Relaxed structures from a DFT study of Sc on Si's site at the C core of the basal 90° Shockley partial in SiC (P63mc)

They can include metastable forms and reference structures, such as a clean host or a free molecule. Learned potentials proposed many of the starting structures, and made any amorphous part.

The defect in the dipole's cell (C448ScSi447, charge +1), relaxed in r2SCAN:
896
Lattice="19.5304 -20.1947 -1.4829 17.7455 20.1947 1.5496 0 0 12.3107" pbc="T T T"
C 7.015 -2.946 -0.103
Si 5.291 -2.257 -0.087
C 19.099 -17.971 -0.025
Si 20.901 -17.346 -0.022
C 20.983 -15.451 -0.002
C 15.689 -15.425 -0.009
Si 17.465 -14.801 -0.002
Si 22.777 -14.825 0.006
C 17.5 -12.908 0.017
C 22.814 -12.917 0.029
Si 15.739 -12.276 0.017
Si 21.042 -12.285 0.026
C 10.429 -10.417 0.023
C 15.737 -10.398 0.033
C 21.052 -10.389 0.042
Si 13.965 -9.781 0.033
Si 19.273 -9.76 0.042
C 8.649 -7.954 0.003
C 13.944 -7.904 0.05
Si 10.423 -7.365 0.036
C 31.811 -5.316 0.031
Si 6.938 -4.842 -0.041
Si 28.179 -4.581 0.039
C 33.732 -2.812 -0.001
C 28.169 -2.601 0.006
Si 31.967 -2.154 -0.014
Si 26.388 -12.307 0.051
C 26.399 -10.389 0.055
Si 24.618 -9.745 0.052
C 19.251 -7.863 0.059
C 24.615 -7.827 0.065
C 29.973 -7.823 0.054
Si 15.698 -7.261 0.058
Si 21.022 -7.23 0.065
Si 26.398 -7.178 0.067
C 10.417 -5.52 0.058
C 15.647 -5.377 0.081
C 20.97 -5.337 0.084
C 26.383 -5.254 0.08
Si 12.14 -4.823 0.077
Si 17.394 -4.728 0.086
Si 22.738 -4.694 0.092
C 12.08 -2.933 0.119
C 17.28 -2.835 0.108
C 22.625 -2.797 0.117
Si 10.311 -2.412 0.139
Si 15.483 -2.22 0.117
Si 20.796 -2.188 0.112
Si 26.227 -2.08 0.13
C 15.249 -0.335 0.14
C 20.587 -0.303 0.127
Si 18.772 0.324 0.119
Si 13.415 0.277 0.185
Si 24.051 0.372 0.192
C 25.843 -0.223 0.297
C 9.81 -0.567 0.395
C 8.287 -0.583 1.213
C 29.624 -0.196 1.318
Si 4.71 0.284 1.398
Si 31.413 0.387 1.439
Si 6.784 2.803 1.449
Si 18.245 -17.332 1.516
C 23.653 -15.465 1.544
C 18.327 -15.441 1.534
Si 14.834 -14.775 1.532
Si 20.111 -14.812 1.54
Si 7.766 -7.348 1.534
C 7.779 -5.489 1.514
C 4.423 -2.896 1.466
C 30.996 -2.759 1.535
Si 7.884 -2.381 1.457
Si 2.702 -2.213 1.466
Si 34.667 -2.187 1.532
Si 29.209 -2.055 1.507
C 2.88 -0.317 1.454
C 34.871 -0.292 1.499
Si 36.677 0.333 1.513
C 4.934 2.187 1.45
C 31.587 2.275 1.506
Si 33.363 2.883 1.52
Si 28.165 3.026 1.533
C 6.81 4.713 1.518
C 28.179 4.87 1.544
Si 29.949 5.454 1.544
Si 10.43 10.441 1.546
C 15.799 12.31 1.532
C 21.101 12.284 1.535
Si 17.583 12.931 1.529
Si 22.873 12.89 1.535
Si 12.242 12.974 1.531
C 17.642 14.824 1.509
C 22.911 14.768 1.512
Si 14.098 15.484 1.507
Si 19.433 15.451 1.505
C 19.549 17.348 1.477
Si 17.806 17.995 1.477
C 14.857 -12.895 1.552
C 20.151 -12.912 1.56
C 25.485 -12.929 1.586
Si 13.093 -12.271 1.552
Si 18.384 -12.283 1.56
Si 23.71 -12.289 1.574
C 13.089 -10.408 1.567
C 18.389 -10.394 1.577
C 23.723 -10.384 1.587
Si 11.315 -9.809 1.565
Si 16.615 -9.765 1.576
Si 21.941 -9.753 1.585
Si 27.291 -9.744 1.597
C 11.305 -7.949 1.575
C 16.59 -7.876 1.594
C 21.928 -7.848 1.601
C 27.296 -7.815 1.602
Si 13.056 -7.3 1.589
Si 18.353 -7.243 1.6
Si 23.706 -7.21 1.607
Si 29.079 -7.172 1.591
C 13.021 -5.426 1.612
C 18.297 -5.355 1.62
C 23.665 -5.309 1.625
C 29.091 -5.235 1.579
Si 9.545 -4.92 1.594
Si 14.753 -4.753 1.622
Si 20.055 -4.714 1.627
Si 30.924 -4.662 1.567
Si 25.444 -4.648 1.629
C 19.938 -2.82 1.648
Si 18.127 -2.201 1.647
C 10.498 2.094 1.636
C 15.937 2.201 1.641
C 21.249 2.23 1.64
C 26.431 2.39 1.636
Si 12.295 2.77 1.639
Si 17.7 2.837 1.633
Si 22.983 2.879 1.641
C 12.238 4.676 1.6
C 17.615 4.725 1.607
C 22.921 4.761 1.607
Si 8.626 5.303 1.562
Si 14.02 5.332 1.601
Si 19.378 5.366 1.604
Si 24.661 5.435 1.595
C 8.637 7.233 1.557
C 13.993 7.241 1.578
C 19.34 7.257 1.581
C 24.643 7.302 1.576
C 29.954 7.32 1.561
Si 12.207 7.87 1.57
Si 17.558 7.879 1.577
Si 22.868 7.896 1.578
Si 28.18 7.923 1.564
C 12.208 9.783 1.552
C 17.55 9.77 1.557
C 22.856 9.766 1.562
Si 15.776 10.407 1.551
Si 21.088 10.398 1.556
Si 26.397 10.379 1.564
C 9.558 -3.091 1.652
C 14.65 -2.86 1.651
C 25.352 -2.746 1.663
Si 12.862 -2.26 1.669
Si 23.487 -2.158 1.663
C 12.547 -0.38 1.74
C 17.922 -0.316 1.658
C 23.219 -0.279 1.711
Si 16.103 0.309 1.669
Si 21.418 0.34 1.673
Si 10.651 0.189 1.855
Si 26.622 0.546 1.878
Si 7.47 0.217 2.737
Si 28.829 0.549 2.813
C 5.597 -0.362 2.902
Si 6.931 -4.854 3.043
C 7.003 -2.986 2.995
Si 5.324 -2.254 2.982
C 32.232 -0.264 2.99
Si 2.046 0.323 2.986
Si 34.032 0.35 3.033
C 7.677 2.117 2.981
C 2.232 2.215 2.999
C 29.008 2.394 3.047
Si 4.053 2.829 2.99
Si 30.768 2.946 3.05
Si 5.925 5.351 3.046
C 14.973 14.841 3.049
C 20.284 14.802 3.049
Si 22.065 15.416 3.049
Si 16.777 15.465 3.045
C 16.89 17.363 3.022
C 19.096 -17.969 3.056
Si 20.898 -17.343 3.057
C 15.687 -15.425 3.068
C 20.98 -15.449 3.078
Si 17.463 -14.801 3.075
Si 22.774 -14.825 3.084
C 17.499 -12.908 3.095
C 22.813 -12.918 3.107
Si 15.738 -12.276 3.094
Si 21.041 -12.286 3.104
Si 26.388 -12.308 3.128
C 10.428 -10.417 3.1
C 15.737 -10.398 3.111
C 21.052 -10.39 3.12
C 26.399 -10.39 3.133
Si 13.965 -9.78 3.109
Si 19.273 -9.76 3.119
Si 24.619 -9.746 3.129
C 8.648 -7.951 3.079
C 13.944 -7.902 3.125
C 19.251 -7.863 3.136
C 24.615 -7.828 3.143
C 29.973 -7.823 3.131
Si 10.421 -7.359 3.111
Si 15.698 -7.26 3.134
Si 21.022 -7.231 3.142
Si 26.398 -7.179 3.144
C 10.414 -5.51 3.132
C 31.81 -5.316 3.108
Si 28.177 -4.579 3.115
C 33.731 -2.812 3.077
C 28.166 -2.601 3.081
Si 31.966 -2.153 3.061
C 34.203 2.239 3.057
Si 9.534 2.697 3.134
C 9.527 4.633 3.118
C 14.936 4.709 3.145
C 20.276 4.737 3.147
C 25.545 4.833 3.134
C 30.812 4.816 3.076
Si 11.319 5.3 3.13
Si 16.709 5.353 3.141
Si 22.028 5.384 3.142
Si 27.299 5.47 3.092
C 11.311 7.224 3.109
C 16.672 7.251 3.119
C 21.996 7.268 3.12
C 27.294 7.327 3.1
Si 9.531 7.871 3.096
Si 14.885 7.873 3.113
Si 20.219 7.884 3.117
Si 25.519 7.914 3.112
C 9.537 9.794 3.085
C 14.882 9.773 3.094
C 20.207 9.767 3.098
C 25.511 9.773 3.104
Si 13.106 10.418 3.088
Si 18.437 10.403 3.092
Si 23.737 10.387 3.098
C 13.126 12.331 3.072
C 18.456 12.298 3.072
C 23.74 12.259 3.079
Si 14.92 12.944 3.068
Si 20.232 12.917 3.07
C 15.647 -5.376 3.156
C 20.969 -5.338 3.162
C 26.382 -5.255 3.157
Si 12.14 -4.82 3.154
Si 17.394 -4.728 3.162
Si 22.737 -4.694 3.169
C 12.083 -2.935 3.199
C 17.28 -2.835 3.184
C 22.622 -2.799 3.196
Si 10.318 -2.405 3.22
Si 15.482 -2.219 3.19
Si 20.794 -2.187 3.19
Si 26.224 -2.08 3.204
C 15.249 -0.334 3.214
C 20.578 -0.303 3.207
Si 18.77 0.324 3.196
C 13.242 2.17 3.187
C 18.606 2.215 3.176
C 23.866 2.26 3.185
Si 15.017 2.818 3.175
Si 20.355 2.853 3.173
Si 25.565 2.976 3.168
Si 13.413 0.278 3.253
Si 24.041 0.371 3.262
C 25.834 -0.223 3.366
C 9.887 -0.57 3.519
C 8.302 -0.548 4.172
C 29.615 -0.199 4.387
C 4.432 -2.877 4.535
Si 7.887 -2.385 4.511
Si 2.708 -2.214 4.539
C 2.919 -0.318 4.509
Si 4.748 0.293 4.461
Si 31.404 0.388 4.507
C 4.933 2.186 4.524
Si 6.772 2.778 4.521
C 17.981 19.892 4.543
Si 18.242 -17.331 4.595
C 23.655 -15.469 4.621
C 18.324 -15.44 4.613
Si 14.834 -14.775 4.609
Si 20.109 -14.81 4.618
C 14.857 -12.895 4.63
C 20.15 -12.912 4.638
Si 13.093 -12.272 4.629
Si 18.383 -12.282 4.637
C 13.089 -10.408 4.644
Si 11.314 -9.808 4.641
C 11.304 -7.948 4.649
Si 7.767 -7.352 4.613
C 7.78 -5.498 4.594
Si 30.922 -4.663 4.643
C 30.992 -2.76 4.612
Si 34.662 -2.187 4.612
Si 29.205 -2.058 4.579
C 34.859 -0.291 4.585
Si 36.67 0.334 4.597
C 31.583 2.274 4.582
Si 33.36 2.884 4.595
Si 28.165 3.027 4.6
C 6.817 4.686 4.58
C 28.178 4.87 4.62
Si 8.625 5.291 4.639
Si 29.949 5.454 4.618
C 8.635 7.225 4.634
C 29.954 7.319 4.638
Si 12.204 7.866 4.646
Si 28.18 7.922 4.64
C 12.207 9.78 4.629
C 17.55 9.771 4.635
C 22.856 9.766 4.639
Si 10.43 10.44 4.623
Si 15.776 10.407 4.629
Si 21.088 10.396 4.634
Si 26.397 10.381 4.641
C 15.799 12.31 4.61
C 21.099 12.281 4.613
Si 17.583 12.931 4.608
Si 22.871 12.885 4.614
Si 12.242 12.974 4.608
C 17.64 14.823 4.588
C 22.907 14.757 4.593
Si 14.098 15.484 4.585
Si 19.431 15.45 4.584
C 19.544 17.346 4.56
Si 17.802 17.995 4.559
C 25.487 -12.94 4.66
Si 23.711 -12.293 4.65
C 18.389 -10.394 4.654
C 23.725 -10.387 4.664
Si 16.615 -9.765 4.653
Si 21.942 -9.754 4.663
Si 27.292 -9.745 4.674
C 16.59 -7.876 4.67
C 21.928 -7.849 4.679
C 27.296 -7.816 4.68
Si 13.057 -7.301 4.664
Si 18.354 -7.243 4.677
Si 23.706 -7.21 4.684
Si 29.079 -7.173 4.668
C 13.023 -5.428 4.687
C 18.298 -5.355 4.697
C 23.665 -5.309 4.702
C 29.09 -5.236 4.655
Si 9.542 -4.919 4.67
Si 14.756 -4.754 4.698
Si 20.055 -4.714 4.704
Si 25.443 -4.65 4.705
C 9.556 -3.088 4.731
C 14.656 -2.861 4.728
C 19.938 -2.82 4.726
C 25.35 -2.747 4.74
Si 12.872 -2.262 4.744
Si 18.129 -2.202 4.723
Si 23.485 -2.16 4.74
C 17.924 -0.316 4.736
Si 16.108 0.309 4.744
C 10.51 2.087 4.719
C 15.939 2.202 4.718
C 21.249 2.229 4.718
C 26.429 2.393 4.707
Si 12.303 2.771 4.715
Si 17.701 2.838 4.71
Si 22.983 2.881 4.715
C 12.238 4.674 4.678
C 17.616 4.726 4.685
C 22.921 4.761 4.685
Si 14.021 5.332 4.677
Si 19.378 5.366 4.681
Si 24.662 5.434 4.671
C 13.992 7.24 4.655
C 19.34 7.258 4.659
C 24.643 7.3 4.655
Si 17.558 7.88 4.655
Si 22.868 7.896 4.655
C 12.579 -0.379 4.825
C 23.217 -0.28 4.788
Si 21.414 0.34 4.751
Si 10.709 0.189 4.948
Si 26.612 0.549 4.929
Si 7.487 0.218 5.795
Si 28.815 0.556 5.864
C 5.619 -0.358 5.974
C 19.097 -17.969 6.13
Si 20.9 -17.343 6.133
C 15.685 -15.424 6.147
Si 6.935 -4.855 6.117
C 7.013 -2.982 6.065
Si 5.333 -2.254 6.058
Si 31.955 -2.155 6.139
C 32.199 -0.263 6.075
Si 2.072 0.321 6.054
Si 34.019 0.353 6.116
C 7.682 2.113 6.053
C 2.237 2.213 6.075
C 34.196 2.24 6.136
C 29.006 2.393 6.119
Si 4.054 2.827 6.069
Si 30.766 2.948 6.122
Si 5.929 5.338 6.118
C 13.126 12.33 6.15
C 18.457 12.299 6.15
Si 14.919 12.944 6.146
Si 20.233 12.918 6.148
C 14.972 14.842 6.128
C 20.287 14.806 6.127
Si 22.068 15.421 6.122
Si 16.776 15.465 6.124
C 16.886 17.363 6.103
C 20.981 -15.45 6.154
Si 17.463 -14.8 6.154
Si 22.775 -14.826 6.162
C 17.498 -12.908 6.173
C 22.813 -12.92 6.184
Si 15.737 -12.276 6.172
Si 21.041 -12.286 6.181
Si 26.388 -12.309 6.203
C 10.43 -10.419 6.177
C 15.737 -10.398 6.188
C 21.052 -10.39 6.198
C 26.4 -10.391 6.209
Si 13.965 -9.782 6.186
Si 19.273 -9.76 6.197
Si 24.619 -9.747 6.207
C 8.65 -7.955 6.157
C 13.945 -7.905 6.2
C 19.251 -7.863 6.214
C 24.615 -7.829 6.22
C 29.972 -7.823 6.208
Si 10.423 -7.361 6.186
Si 15.699 -7.261 6.211
Si 21.022 -7.231 6.22
Si 26.398 -7.18 6.221
C 10.417 -5.513 6.206
C 15.65 -5.378 6.232
C 20.97 -5.338 6.24
C 26.381 -5.257 6.234
C 31.808 -5.314 6.186
Si 12.145 -4.826 6.229
Si 17.396 -4.729 6.239
Si 22.738 -4.694 6.247
Si 28.176 -4.585 6.191
C 33.723 -2.809 6.155
C 28.162 -2.608 6.156
Si 9.546 2.694 6.211
Si 25.567 2.977 6.237
C 9.529 4.629 6.196
C 14.937 4.71 6.222
C 20.277 4.737 6.225
C 25.547 4.831 6.212
C 30.81 4.816 6.153
Si 11.321 5.298 6.207
Si 16.71 5.354 6.219
Si 22.029 5.384 6.22
Si 27.301 5.468 6.169
C 11.311 7.222 6.187
C 16.672 7.252 6.197
C 21.996 7.267 6.198
C 27.295 7.325 6.178
Si 9.53 7.868 6.173
Si 14.885 7.873 6.191
Si 20.219 7.884 6.195
Si 25.52 7.913 6.189
C 9.537 9.792 6.162
C 14.882 9.773 6.171
C 20.207 9.766 6.176
C 25.512 9.772 6.181
Si 13.105 10.417 6.165
Si 18.438 10.403 6.17
Si 23.737 10.385 6.176
C 23.74 12.256 6.157
C 12.093 -2.941 6.273
C 17.285 -2.836 6.261
C 22.624 -2.798 6.276
Si 10.33 -2.416 6.291
Si 15.492 -2.221 6.265
Si 20.794 -2.188 6.269
Si 26.226 -2.092 6.278
C 15.267 -0.335 6.291
C 20.582 -0.304 6.288
Si 13.446 0.278 6.328
Si 18.77 0.323 6.276
Si 24.033 0.376 6.333
C 13.25 2.17 6.265
C 18.607 2.215 6.254
C 23.868 2.262 6.262
Si 15.022 2.819 6.252
Si 20.356 2.853 6.252
C 25.841 -0.225 6.431
C 9.898 -0.581 6.586
C 8.338 -0.563 7.196
C 29.527 -0.194 7.478
Si 4.769 0.294 7.547
C 4.441 -2.874 7.613
Si 7.901 -2.395 7.58
Si 2.713 -2.215 7.617
C 2.936 -0.319 7.587
Si 31.397 0.405 7.599
C 4.94 2.184 7.604
Si 6.774 2.779 7.602
C 19.551 17.349 7.636
Si 17.806 17.995 7.635
C 17.999 19.891 7.614
Si 18.244 -17.331 7.671
C 23.657 -15.47 7.697
C 18.326 -15.441 7.69
Si 14.834 -14.775 7.689
Si 20.111 -14.812 7.696
C 14.856 -12.895 7.708
C 20.15 -12.913 7.716
C 25.485 -12.932 7.733
Si 13.093 -12.272 7.708
Si 18.384 -12.283 7.715
Si 23.71 -12.29 7.727
C 13.089 -10.408 7.722
C 18.389 -10.394 7.732
C 23.724 -10.385 7.741
Si 11.315 -9.81 7.718
Si 16.615 -9.766 7.731
Si 21.942 -9.753 7.74
C 11.306 -7.951 7.725
C 16.59 -7.877 7.748
Si 7.768 -7.356 7.689
Si 13.059 -7.307 7.74
Si 29.079 -7.174 7.745
C 7.783 -5.501 7.669
C 29.09 -5.237 7.733
Si 9.547 -4.93 7.744
Si 30.919 -4.662 7.721
C 30.983 -2.752 7.69
Si 34.662 -2.186 7.687
Si 29.186 -2.075 7.665
C 34.864 -0.291 7.653
Si 36.673 0.335 7.665
C 31.573 2.281 7.663
Si 33.359 2.887 7.675
Si 28.172 3.021 7.676
C 6.82 4.684 7.657
C 28.179 4.863 7.699
Si 8.628 5.292 7.717
Si 24.663 5.433 7.749
Si 29.949 5.452 7.696
C 8.636 7.224 7.711
C 13.993 7.24 7.732
C 19.34 7.257 7.737
C 24.644 7.299 7.732
C 29.954 7.318 7.716
Si 12.205 7.866 7.724
Si 17.558 7.88 7.732
Si 22.868 7.895 7.733
Si 28.181 7.922 7.718
C 12.207 9.78 7.706
C 17.551 9.771 7.712
C 22.857 9.764 7.717
Si 10.43 10.439 7.699
Si 15.776 10.408 7.707
Si 21.088 10.396 7.711
Si 26.398 10.378 7.719
C 15.799 12.31 7.688
C 21.1 12.282 7.691
Si 17.584 12.931 7.685
Si 22.871 12.886 7.691
Si 12.241 12.974 7.686
C 17.642 14.825 7.666
C 22.909 14.762 7.668
Si 14.095 15.485 7.662
Si 19.434 15.452 7.661
Si 27.291 -9.745 7.751
C 21.928 -7.849 7.757
C 27.295 -7.816 7.757
Si 18.353 -7.244 7.755
Si 23.706 -7.21 7.762
C 13.03 -5.436 7.76
C 18.297 -5.356 7.776
C 23.666 -5.309 7.78
Si 14.761 -4.758 7.774
Si 20.055 -4.715 7.782
Si 25.445 -4.651 7.784
C 9.568 -3.099 7.803
C 14.669 -2.865 7.801
C 19.938 -2.821 7.805
C 25.358 -2.745 7.821
Si 12.892 -2.272 7.814
Si 18.128 -2.203 7.803
Si 23.49 -2.162 7.82
C 17.924 -0.317 7.817
Si 16.11 0.308 7.826
Si 21.42 0.34 7.832
C 10.519 2.078 7.795
C 15.94 2.201 7.797
C 21.253 2.229 7.796
C 26.437 2.384 7.785
Si 12.31 2.773 7.792
Si 17.701 2.838 7.789
Si 22.986 2.882 7.794
C 12.239 4.674 7.755
C 17.616 4.726 7.763
C 22.923 4.761 7.763
Si 14.022 5.333 7.754
Si 19.379 5.366 7.759
C 12.61 -0.386 7.887
C 23.236 -0.278 7.87
Si 10.771 0.175 7.995
Si 26.558 0.556 7.971
Si 7.512 0.244 8.823
Si 28.897 0.567 9.033
C 7.018 -2.989 9.131
Si 5.339 -2.259 9.144
C 5.653 -0.361 9.073
C 32.214 -0.261 9.142
Si 2.057 0.323 9.122
C 7.694 2.116 9.144
C 2.239 2.214 9.149
C 19.099 -17.97 9.207
Si 20.902 -17.346 9.211
C 20.983 -15.451 9.231
C 15.688 -15.424 9.225
Si 17.464 -14.8 9.231
Si 22.777 -14.826 9.24
C 8.65 -7.955 9.235
Si 6.938 -4.867 9.192
C 33.726 -2.809 9.231
C 28.171 -2.616 9.242
Si 31.959 -2.154 9.217
Si 34.029 0.352 9.185
C 34.198 2.24 9.211
C 28.998 2.394 9.21
Si 4.061 2.825 9.153
Si 30.772 2.952 9.213
C 30.808 4.817 9.234
Si 5.927 5.349 9.194
Si 27.303 5.469 9.249
Si 9.531 7.871 9.25
C 9.538 9.794 9.239
C 14.882 9.773 9.248
Si 13.105 10.418 9.242
Si 18.438 10.404 9.248
C 13.126 12.331 9.226
C 18.457 12.299 9.227
C 23.74 12.256 9.234
Si 14.919 12.945 9.223
Si 20.234 12.918 9.225
C 14.972 14.843 9.204
C 20.289 14.807 9.204
Si 22.071 15.422 9.199
Si 16.776 15.465 9.2
C 16.886 17.363 9.176
C 17.499 -12.908 9.25
C 22.815 -12.918 9.261
Si 15.738 -12.276 9.25
Si 21.042 -12.286 9.259
Si 26.388 -12.308 9.281
C 10.43 -10.418 9.255
C 15.737 -10.398 9.266
C 21.052 -10.389 9.275
C 26.399 -10.39 9.287
Si 13.965 -9.781 9.265
Si 19.273 -9.76 9.275
Si 24.618 -9.746 9.284
C 13.944 -7.904 9.281
C 19.251 -7.863 9.292
C 24.615 -7.828 9.298
C 29.972 -7.822 9.286
Si 10.425 -7.367 9.263
Si 15.699 -7.261 9.29
Si 21.022 -7.231 9.298
Si 26.398 -7.181 9.3
C 10.424 -5.52 9.281
C 15.648 -5.378 9.312
C 20.97 -5.338 9.318
C 26.383 -5.257 9.313
C 31.809 -5.314 9.262
Si 12.16 -4.843 9.305
Si 17.395 -4.729 9.319
Si 22.738 -4.695 9.325
Si 28.18 -4.59 9.273
C 12.133 -2.968 9.343
C 17.282 -2.837 9.341
Si 15.487 -2.223 9.348
Si 20.795 -2.189 9.346
C 13.246 2.169 9.345
C 18.608 2.214 9.332
C 23.875 2.264 9.34
Si 9.555 2.7 9.288
Si 15.021 2.818 9.332
Si 20.357 2.853 9.33
Si 25.575 2.975 9.336
C 9.53 4.631 9.273
C 14.937 4.709 9.299
C 20.277 4.737 9.303
C 25.55 4.829 9.288
Si 11.323 5.301 9.286
Si 16.71 5.354 9.296
Si 22.029 5.383 9.298
C 11.312 7.224 9.265
C 16.672 7.252 9.274
C 21.996 7.267 9.276
C 27.296 7.325 9.255
Si 14.885 7.873 9.268
Si 20.219 7.884 9.273
Si 25.52 7.913 9.267
C 20.208 9.767 9.253
C 25.512 9.771 9.259
Si 23.738 10.384 9.253
C 22.625 -2.799 9.353
Si 10.387 -2.472 9.353
Si 26.248 -2.098 9.36
C 15.259 -0.337 9.375
C 20.584 -0.304 9.365
Si 13.433 0.277 9.412
Si 18.771 0.323 9.355
Si 24.059 0.385 9.414
C 25.928 -0.218 9.521
C 10.003 -0.642 9.57
C 8.555 -0.706 9.981
Si 7.943 -2.456 10.639
C 2.896 -0.32 10.644
C 29.618 -0.201 10.565
Si 4.721 0.283 10.646
Si 18.246 -17.332 10.749
C 7.786 -5.496 10.749
C 4.429 -2.889 10.679
Si 2.706 -2.217 10.688
Si 29.208 -2.068 10.745
C 34.868 -0.291 10.728
Si 36.677 0.333 10.741
Si 31.422 0.393 10.68
C 4.946 2.181 10.688
C 31.583 2.277 10.741
Si 6.788 2.813 10.712
C 6.815 4.713 10.724
C 17.641 14.824 10.742
C 22.91 14.758 10.744
Si 14.097 15.485 10.74
Si 19.432 15.451 10.737
C 19.547 17.347 10.707
Si 17.804 17.995 10.708
C 17.991 19.892 10.681
C 23.657 -15.467 10.775
C 18.327 -15.441 10.767
Si 14.835 -14.774 10.767
Si 20.112 -14.812 10.773
C 14.858 -12.894 10.786
C 20.151 -12.912 10.793
C 25.487 -12.932 10.814
Si 13.093 -12.271 10.786
Si 18.385 -12.283 10.793
Si 23.711 -12.29 10.805
C 13.089 -10.408 10.8
C 18.389 -10.394 10.81
C 23.724 -10.384 10.819
Si 11.315 -9.81 10.797
Si 16.615 -9.766 10.809
Si 21.942 -9.753 10.818
Si 27.291 -9.745 10.829
C 11.305 -7.95 10.806
C 16.59 -7.876 10.827
C 21.928 -7.848 10.834
C 27.296 -7.816 10.835
Si 7.768 -7.354 10.769
Si 13.058 -7.305 10.824
Si 18.353 -7.244 10.834
Si 23.706 -7.21 10.84
Si 29.08 -7.174 10.825
C 13.026 -5.434 10.849
C 29.092 -5.237 10.813
Si 9.559 -4.944 10.826
Si 30.924 -4.664 10.801
C 30.995 -2.759 10.77
Si 34.665 -2.186 10.764
Si 33.363 2.886 10.754
Si 28.164 3.03 10.778
C 12.238 4.674 10.834
C 17.615 4.725 10.84
C 22.923 4.761 10.84
C 28.179 4.871 10.778
Si 8.631 5.303 10.797
Si 14.021 5.332 10.832
Si 19.378 5.366 10.837
Si 24.663 5.433 10.828
Si 29.949 5.455 10.779
C 8.638 7.232 10.787
C 13.993 7.24 10.809
C 19.34 7.257 10.814
C 24.644 7.299 10.809
C 29.954 7.32 10.794
Si 12.207 7.871 10.801
Si 17.558 7.88 10.81
Si 22.868 7.895 10.811
Si 28.181 7.922 10.796
C 12.208 9.783 10.783
C 17.55 9.771 10.79
C 22.857 9.765 10.795
Si 10.43 10.44 10.777
Si 15.776 10.408 10.784
Si 21.088 10.396 10.789
Si 26.398 10.378 10.797
C 15.799 12.31 10.765
C 21.1 12.282 10.768
Si 17.584 12.931 10.762
Si 22.872 12.883 10.767
Si 12.241 12.975 10.763
C 18.297 -5.355 10.854
C 23.667 -5.308 10.858
Si 14.757 -4.757 10.856
Si 20.055 -4.714 10.86
Si 25.446 -4.649 10.862
C 9.602 -3.12 10.873
C 14.659 -2.863 10.887
C 19.937 -2.821 10.882
C 25.359 -2.743 10.893
Si 12.876 -2.271 10.902
Si 18.127 -2.203 10.882
Si 23.494 -2.162 10.894
C 17.923 -0.317 10.894
C 23.247 -0.279 10.938
Si 16.106 0.308 10.906
Si 21.426 0.341 10.902
C 10.498 2.083 10.871
C 15.939 2.201 10.875
C 21.254 2.229 10.872
C 26.433 2.39 10.876
Si 12.301 2.77 10.871
Si 17.701 2.838 10.867
Si 22.987 2.881 10.877
C 12.571 -0.385 10.976
Si 10.696 0.185 11.086
Si 26.639 0.553 11.136
Sc 7.481 0.176 11.8
Si 28.839 0.555 12.073
C 5.413 -0.423 12.179
C 32.234 -0.264 12.224
Si 2.061 0.317 12.212
C 2.238 2.211 12.228
C 7.712 2.29 12.243
Si 4.058 2.826 12.233
Si 34.036 0.35 12.266
C 34.203 2.239 12.289
C 29.012 2.399 12.286
Si 30.771 2.95 12.29
C 30.813 4.818 12.311
Si 5.929 5.347 12.28
Si 27.299 5.471 12.328
C 11.318 7.235 12.342
C 27.295 7.327 12.334
Si 9.533 7.873 12.329
Si 14.885 7.873 12.346
Si 25.519 7.914 12.345
C 9.538 9.795 12.317
C 14.882 9.773 12.326
C 20.207 9.767 12.331
C 25.511 9.772 12.337
Si 13.105 10.418 12.32
Si 18.437 10.403 12.325
Si 23.737 10.386 12.331
C 13.126 12.332 12.304
C 18.456 12.298 12.305
C 23.74 12.258 12.312
Si 14.919 12.945 12.3
Si 20.233 12.917 12.303
C 14.973 14.842 12.281
C 20.286 14.804 12.28
Si 22.067 15.418 12.273
Si 16.777 15.465 12.277
C 16.889 17.363 12.253
C 13.24 2.169 12.422
C 18.607 2.215 12.409
C 23.868 2.26 12.42
Si 9.529 2.742 12.373
Si 15.016 2.818 12.409
Si 20.357 2.852 12.407
Si 25.567 2.976 12.411
C 9.55 4.668 12.351
C 14.935 4.709 12.377
C 20.277 4.737 12.38
C 25.546 4.833 12.368
Si 11.328 5.316 12.364
Si 16.708 5.353 12.374
Si 22.029 5.383 12.376
C 16.672 7.251 12.352
C 21.996 7.267 12.353
Si 20.219 7.884 12.35
C 17.992 19.89 13.764
